Simulation summary

* PbBi2Po4 (R-3m, no. 166): HSE06+D3 (remark: without spin-orbit coupling) calculated band gap 0.17 eV